Calculated properties

PBEsol predicts that Ge-site Co in argutite (germania) (substituted fraction x = 1/8) has a M$_{tot}$ per cell of 1 μB and a maximum site-projected spin moment of 0.663 μB.
TASK gives Cl-site Te in Tl$_2$ReCl$_6$ (space group Fm$\bar{3}$m, no. 225) (substituted fraction x = 1/24) (remark: not the ground state) a M$_{tot}$ per cell of 11.01 μB and a maximum site-projected spin moment of 2.715 μB.
PBEsol gives O-site P (site 1 of 2) in Rh2O3(II)-type aluminum oxide (substituted fraction x = 1/24) a M$_{tot}$ per cell of 1 μB and a maximum site-projected spin moment of 0.342 μB.
HSE12s predicts that a neutral In monovacancy in GdCu$_4$In (space group F$\bar{4}$3m, no. 216) (24-atom host supercell) (remark: doubtful: the k-mesh, or the interpolation on it, may be too coarse) has a M$_{tot}$ per cell of 29 μB.
optB88-vdW gives Co substituting for Ni in NiBiAsO5 (space group P-1) (1 in 4) a M$_{tot}$ per cell of 9 μB and a maximum site-projected spin moment of 2.607 μB.
r2SCAN predicts that Bi-site Sn (site 2 of 2) in ScBi$_2$InO$_6$ (space group R3, no. 146) (substituted fraction x = 1/8) has a M$_{tot}$ per cell of 1 μB and a maximum site-projected spin moment of 0.207 μB.
HSE06 gives Ni2V2O7 (space group C2) a M$_{tot}$ per cell of 12 μB and a maximum site-projected spin moment of 1.743 μB.
r2SCAN+rVV10 gives Mn-site Ag in L10 manganese aluminum (substituted fraction x = 1/16) (remark: doubtful) a M$_{tot}$ per cell of 40.49 μB.